{"formula": "amorphous Ge₀.₁₅Te₀.₈₅", "xc": "r2SCAN+D3", "remark": "a learned potential made the glass", "form. energy [eV/atom]": 0.0873}